[Ziman's formula (on r²SCAN's electron-phonon coupling, with PBEsol's spin-orbit correction)] PbTi₃N₂ (P6₃/mmc): temperature coefficient of the phonon-limited resistivity at 300 K (r2SCAN, with any spin-orbit correction) = 0.419 % per K
[r2SCAN meta-GGA] LaNi4Rh (Cmmm): ρ = 8.99 g cm⁻³, E_hull (compound itself excluded from the hull) = 6 meV/atom, cohesive energy (E_coh) = 4.94 eV atom⁻¹, DOS(EF) = 0.76 per eV per atom
[r²SCAN+rVV10] rock-salt YBi (Fm-3m): enthalpy of formation = -1.14 eV atom⁻¹ [expt.: formation enthalpy -44 kcal/mol (NaCl type)]
[HSE06 hybrid DFT] Ra₂MnS₃ (Pnma): calculated Eg^dir = 2.96 eV, calculated energy gap including spin-orbit interaction = 2.96 eV
[r2SCAN meta-GGA] RbB6 (Pm-3m): incompressibility = 138 GPa
[PBEsol, with the gap widened to HSE06's] 2H-copper scandium oxide: optical dielectric constant ε∞ with the gap opened to match HSE06 = 5.0, static dielectric constant with the band gap corrected to the HSE06 value = 13.1
[r²SCAN+DMFT at 600 K with a fixed double counting, paramagnetic, from the conductivity under 0.5 eV] Co2VSi (Fm-3m): DMFT plasma frequency from the optical conductivity below 0.5 eV = 3.75 eV
[r2SCAN meta-GGA] Tm₂GaSi (P2₁/m): average volume per atom = 21.5 Å3/atom
[r2SCAN meta-GGA] Ga₇AlP₈ (F-43m): r2SCAN electron-phonon coupling constant λ at a doping of 0.1 holes per atom = 0.32, r2SCAN logarithmically averaged phonon energy ħω_log at a doping of 0.1 holes per atom = 22.7 meV, superconducting Tc from an anisotropic r2SCAN calculation at a hole concentration of 0.1 per atom = 0.2 K, r2SCAN-calculated critical temperature for superconductivity at a hole doping level of 0.1 per atom = 0.2 K
[r²SCAN+rVV10] Ag₂AlBSe₄ (I-4): enthalpy of formation = -0.41 eV atom⁻¹
[r2SCAN meta-GGA] Fe₂Al₄O₉ (P-3c1): ρ = 4.45 g cm⁻³, E_hull (compound itself excluded from the hull) = 56 meV/atom, cohesive energy (E_coh) = 6.00 eV atom⁻¹
[r2SCAN meta-GGA] Y₂W₂O₇ (R3m): G-modulus = 55 GPa, modulus of elasticity in tension = 151 GPa